| formula | symmetry | case | theory | remark | result | expt. |
|---|---|---|---|---|---|---|
| orthorhombic Cl3MnTl | No. 62 | - | HSE06 hybrid DFT | - | largest spin moment on one atom 4.590 μB | Cl3MnTl (phase not stated): ordered moment 4.7 μB (for Mn, 77 K) |
| KTaO3 | Pm-3m | Li substituting for Ta, 1 in 8 | WC | - | calculated widest gap near the Fermi level 1.915 eV; calculated gap between filled and empty levels 0.000 eV | undoped KTaO3 (perovskite, Pm-3m): band gap 3.5 eV (approximate) |
| InPt5 | - | film, in (010) orientation,, about 8 Å thick ({110} on the underlying cubic axes), with Rh for the outermost Pt | HISS | - | calculated band gap 0.00 eV | - |
| Ru3Ni3GeSi2 | P-62m | - | GGA-PBEsol | - | volume 12.0 Å³ per atom | - |
| orthorhombic AsBa2BiCd | No. 36 | (100) surface, 4.7 Å film | HSE06 hybrid DFT | - | calculated smallest direct gap 1.263 eV | - |
| L21 AlNbRu2 | - | Mo-on-Ru substitution, 1 in 16 | SOGGA | - | density of states within about 0.4 eV of the Fermi level 0.405 states/eV per atom | - |
| monoclinic Ca2PbSn3Sr2Te8 | No. 12 | - | PET-OMAD-S (machine-learned potential) | - | volume 33.1 Å³ per atom | - |
| monoclinic ClI2Rh | No. 12 | nanosheet, 1 layer | r2SCAN meta-GGA | - | ionization potential 5.98 eV | - |
| tetragonal IrPtRh2 | No. 123 | - | TM | doubtful: it includes the strain energy of another functional's geometry | formation energy -0.04 eV per atom | - |
| hexagonal Au3Cu3Ga | No. 176 | (10-10) surface, 12.5 Å film | vdW-DF-cx | doubtful: it includes the strain energy of another functional's geometry | surface energy 1.66 J/m² | - |
| perovskite AlCTi3 | - | Pb-on-Al substitution, 1 in 8 | MS-B86bl | doubtful: it includes the strain energy of another functional's geometry | substitution energy 0.51 eV | - |
| monoclinic MoSe8Ti2Zr | No. 12 | - | r2SCAN+rVV10 | doubtful: differences from other cells or methods may come from unequal k-meshes, smearings or other settings | spin polarisation near the Fermi level 49.04 % | - |